a-InGaZnO (In:Ga:Zn = 2:1:2), In atom (neighbours O at 1.99, 2.02, 2.15 and 2.18 Å; nearest metal Zn at 3.09 Å; 1.69 Å from the defect) at an O vacancy (charge +2; the missing O was bonded to 2 In and 1 Zn; nearest metals In at 1.7 Å, In at 2.4 Å, Zn at 2.8 Å, Ga at 3.1 Å and Zn at 3.5 Å) / HSE06 ΔSCF on r2SCAN geometries (remark: not checked against measurements; a learned potential made the glass; without the cell's charged background, about 0.2 eV higher per unit of positive charge) / core-level In 3d binding-energy shift (relative to its element's mean in the defect-free film) 0.49 eV
hydroxylated monoclinic HfO2(001), with 7.6 bridging OH per nm², C atom (in C9H17N2Zr; bonded to H, 2 C and Zr; one of 5 alike) of the adsorbed product of the step O-H* + ZrCp(NMe2)3 → O-Zr(C5H5)(NMe2)2* + HNMe2, coverage 0.95 per nm² / HSE06 ΔSCF on r2SCAN+rVV10 geometries (remark: its lab check passed, but had no case like this; the product may have lower forms) / core-level C 1s binding energy (from the vacuum level of the adsorbate-free surface, calibrated to one measured line) 289.93 eV
Si(100)-(2×1), with one F on each dimer atom, O atom (in O2Ru; bonded to Ru) of reacted RuO4 (split into O2Ru (on Si) and 2 × O (on Si)), coverage 0.85 per nm² / HSE06 ΔSCF on r2SCAN+rVV10 geometries (remark: not checked against measurements; other products may be lower; less sure, as electrons probably drifted into a level that the hole pulls down) / core-level O 1s binding-energy shift (relative to O bonded to Ru in gaseous RuO4) -2.74 eV
Si0.5Ge0.5(100) with each dimer bearing OH at its Si end and H at its Ge end, on alternating sides from dimer to dimer along the row, band of the bend of OH bonded to Si (mixed with the Si-O stretch of OH bonded to Si; motion of the slab's own bonds; 2 modes per cell) at the reacting site after the step O-H* + MoO2Cl2 → O-MoO2Cl* + HCl, cell covering 1.2 square nanometres / r2SCAN+rVV10 (remark: not checked against measurements; one random arrangement of the alloy; the product may have lower forms) / infrared intensity (per cell, field normal to the surface) 10 km/mol
a single Nb adatom on bare TiC(100) / transition-state theory on rev-vdW-DF2 with r2SCAN+rVV10's prefactor (remark: the same calculation in r2SCAN+rVV10 missed its lab check on barriers) / rate per path of hopping in the easiest direction (25 °C) 0.028 s⁻¹ / rate per path of hopping in the easiest direction (100 °C) 25 s⁻¹ / rate per path of hopping in the easiest direction (250 °C) 59000 s⁻¹ / rate per path of hopping in the easiest direction (400 °C) 4.4e+06 s⁻¹
hydroxylated α-Al2O3(0001) surface with 15.3 bridging OH groups per nm², N atom (in a molecule with no bond to the surface; bonded to 2 C and Si; accepting an H bond from O) of intact adsorbed trimethyl(pyrrolidino)silane, surface concentration Γ = 0.73 nm⁻² / r2SCAN+rVV10 / shortest bond length N-C 1.48 Å / longest bond length N-C 1.49 Å / bond length N-Si 1.75 Å / hydrogen-bond length from H to its acceptor (accepted from O) 2.07 Å / height above the adsorbate-free surface's top heavy atom 2.9 Å
a-SiO2 with 4.1 OH/nm², etch step (*O)SiF3 + HF(g) + NH3(g) → *OH + NH3(g) + SiF4(g) (HF breaking the last Si-O back bond, with NH3 as the proton's relay; once the site has reacted with 2 HF), four-coordinate silicon site, initial bond distances 1.57, 1.57 and 1.57 Å to fluorine and 1.59 Å to oxygen, 1.45 nm² cell / r2SCAN+rVV10 (remark: one patch of a glass that a learned potential made; one site of one small amorphous model; the saddle covers only a later part of the step; the saddle may be that of another motion; the surface is metastable, as it has a lower form) / Bader charge of the reacting Si atom at the transition state 3.40 e / Bader charge of the reacting O atom at the transition state -1.45 e / Bader charge of the reacting F atom at the transition state -0.85 e / Bader charge of the reacting N atom at the transition state -1.11 e
β-gallium sesquioxide, defect pair of Ca on the Ga site and an O vacancy, charge -1, on the O site with 3 Ga at 1.84 to 1.94 Å and the Ga site with 6 O at 1.94 to 2.07 Å, atom: O with 2 Ga at 1.80 to 1.90 Å and 1 Ca at 2.20 Å, 2.2 Å from the defect / r2SCAN ΔSCF (remark: such values missed their lab check) / core-level O 1s binding-energy shift (relative to the same site in the perfect crystal) -1.00 eV / core-level O 1s binding-energy shift (relative to the mean over O's sites in the perfect crystal) -1.23 eV / initial-state part of the O 1s shift (relative to the same site in the perfect crystal) -1.04 eV / final-state (screening) part of the O 1s shift (relative to the same site in the perfect crystal) 0.04 eV